First-principles data

ErCoGa5 (P4/mmm) by PBE -> near-Fermi-level density of states (DOS, window half-width ≈ 0.2 eV) 0.842 states/eV per atom, spin polarisation in the vicinity of the Fermi level -63.30 %, max. atomic spin moment ms 2.542 Bohr magnetons
Al2SeS (P-3m1) by PBE+D3(BJ) -> frequency of the lowest Γ-point optical mode (negative values denote imaginary frequencies) 23.80 cm-1
SrTi2HfO6 (No. 155) by LDA -> near-Fermi-level density of states (DOS, window half-width ≈ 0.2 eV) 0.552 states/eV per atom, spin polarisation in the vicinity of the Fermi level 7.19 %, max. atomic spin moment ms 0.128 Bohr magnetons
WPF (No. 187), pressure: 2 GPa by LDA -> near-Fermi-level density of states (DOS, window half-width ≈ 0.2 eV) 0.866 states/eV per atom
cubic EuTiO3, biaxially strained by +2.4% in the (110) plane, cell otherwise fixed by PBEsol -> mean nearest-neighbour (NN) spacing 2.123 Å, shortest Ti–neighbor distance in the first coordination shell 1.963 Å, largest Ti–ligand distance in the first coordination shell 1.986 Å
PbSc2B2S7 (No. 155) by MACE-MPA-0 (machine-learned potential) -> formation energy per atom -0.86 eV per atom
α-TiNBr, uniaxial strain ∥ [001]: -4.5% by HSE06 -> computed direct gap Eg,dir 1.550 eV
NbCoAl (No. 38), uniaxial strain ∥ [010]: -0.5% by PBEsol -> near-Fermi-level density of states (DOS, window half-width ≈ 0.4 eV) 0.946 states/eV per atom, E(ε) − E(0) 0.371 meV atom⁻¹, uniaxial stress (+ tensile, − compressive) -1.555 GPa